Calculated properties

Compound; Space group; Theory; Formation energy [eV per atom]
Ag₅Cu₃ intermetallic; C2/m; DFT (r2SCAN); 0.07
Bi₃SbSe₈; P1; PET-MAD-S 1.6+D3(BJ) (machine-learned potential); -0.31